Calculated properties

r²SCAN+rVV10 predicts that adsorbed GeCl4 on amorphous HfO2 at an OH coverage of 6.7 groups per nm² (coverage 0.84 per nm², reacted: split into GeCl3 (on O) and Cl (on Hf), 1 Ge-Cl bond opened) (remark: not checked against measurements; one small patch, and a learned potential made the glass; other products may be lower) has a reactive adsorption energy from the gas (negative if exothermic) of -1.54 eV.
HSE06-D3//r²SCAN+rVV10 gives GaEt3 adsorbed on Si(100)-(2×1), with one Cl on each dimer atom (coverage 0.85 per nm², reacted: split into GaC4H10Cl (with Cl from the surface, unbound) and C2H5 (on Si), 1 Ga-C bond opened) (remark: not checked against measurements; other products may be lower) a reactive adsorption energy from the gas (negative if exothermic) of -1.43 eV.
vdW-DF2 predicts that NF3 adsorbed on bare θ-TaN(0001), ending in Ta (coverage 1.12 per nm², reacted: split into N (on Ta) and 3 × F (on Ta), 3 F-N bonds opened) (remark: the same calculation in r2SCAN+rVV10 missed its lab check; the surface is metastable, as it has a lower form; other products may be lower) has a reactive adsorption energy from the gas (negative if exothermic) of -15.77 eV.
vdW-DF2 predicts that SiH(NMe2)3 adsorbed on bare CoSi2(111), ending in a Si-Co-Si trilayer (coverage 0.91 per nm², reacted: split into SiC6H18N3 (on Co and Si) and H (on Co), 1 Si-H bond opened) (remark: not checked against measurements; other products may be lower) has a reactive adsorption energy from the gas (negative if exothermic) of -0.60 eV.